Simulation summary

bare Ru(0001), N atom (bonded to 2 C and Mo) of intact adsorbed Mo(NtBu)2(NMe2)2, coverage 0.63 per nm²
functional: r²SCAN ΔSCF on r²SCAN+rVV10 geometries
remark: not checked against measurements; partly dissociated, with a bond stretched by over 18%
core-level N 1s binding-energy shift (relative to N bonded to 2 C and Mo in gaseous Mo(NtBu)2(NMe2)2, after adding the adsorbate-free surface's work function): -0.25 eV
initial-state part of the N 1s shift (relative to N bonded to 2 C and Mo in gaseous Mo(NtBu)2(NMe2)2, after adding the adsorbate-free surface's work function): 1.75 eV
final-state (screening) part of the N 1s shift (relative to N bonded to 2 C and Mo in gaseous Mo(NtBu)2(NMe2)2, after adding the adsorbate-free surface's work function): -2.00 eV

Al₂O₃(0001) (α phase, clean surface), N atom (bonded to 2 C and Ta, and to Al of the surface; N-C 1.49 Å, N-Ta 2.22 Å, N-surface Al 1.99 Å) of intact adsorbed Ta(NMe2)5, areal coverage of 0.73 per square nanometer
functional: HSE06 ΔSCF on r²SCAN+rVV10 geometries
remark: not checked against measurements; partly dissociated, with a bond stretched by over 18%; at best metastable, as a reacted form is lower
N 1s BE shift, ref. N bonded to 2 C and Ta in gaseous Ta(NMe2)5, averaged over 5 such atoms: 1.44 eV

Ir(111)-(2×2)-O (θ = 1/4, fcc sites), N atom (in C4H12N2Si; bonded to 2 C and Si, and to Ir of the surface) of reacted SiH2(NMe2)2 (split into C4H12N2Si (on Ir and O), H (on O) and H (on Ir)), areal coverage of 0.98 per square nanometer
functional: RPBE ΔSCF on r²SCAN+rVV10 geometries
remark: not checked against measurements; other products may be lower
core-level N 1s binding-energy shift (relative to N bonded to 2 C and Si in gaseous SiH2(NMe2)2, after adding the adsorbate-free surface's work function): 0.42 eV

HfO2 on GaN(0001), N atom (bonded to 3 Ga at 1.85 to 1.86 Å; 0.0 Å from the defect's centre; 1.1 Å into the GaN from the interface at the N face (000-1) of GaN) at an N dangling bond (backed by three Ga) (charge -1; 1.1 Å into the GaN from the interface at the N face (000-1) of GaN) in a stack
functional: r²SCAN ΔSCF on HSE06 geometries
remark: atoms' shifts narrowly missed their lab check; one small model of the interface
N 1s core-level shift relative to the mean binding energy inside defect-free GaN: -1.72 eV